Computed values

| Formula | Symmetry | Functional | d ln M/d ln V | Bulk modulus of elasticity [GPa] |
|---|---|---|---|---|
| Ta-Co-Rh compound Ta6CoRh5 | Immm, #71 | r2SCAN | 3.85 | 242 |